Simulation summary

We ran PBEsol ΔSCF on r²SCAN+rVV10 geometries on a Ta atom (in C8H24N4Ta; bonded to 4 N, and to Ru of the surface) of reacted Ta(NMe2)5 (split into C8H24N4Ta (on Ru) and C2H6N (on Ru)) on clean Ru(0001) (adsorbed at a surface density of 0.99 × 10¹⁴ per cm²) (remark: its lab check passed, but had no case like this; its calibration, in a metal, may not carry over; other products may be lower; less sure for a transition metal in a compound) and found that its Ta 4f7/2 binding energy (referenced to the Fermi level, calibrated to one measured line) is 23.67 eV.